Calculated properties

Q: What does GGA-PBEsol give for tetragonal Mo8MnCoPt2Ni4 in No. 139?
A: The ρ is 11.77 g/cc, the mean NN distance is 2.601 Å, the lattice constant a is 5.273 Å, the c is 15.29 Å, the average distance between Co and its 12 nearest neighbours is 2.613 Å and the average distance between Mn and its 12 nearest neighbours is 2.603 Å.

Task: estimate the MACE-MPA-0 (machine-learned potential) result for Mn2FeCo5 in I4/mmm.
Answer: formation energy 0.0 eV atom⁻¹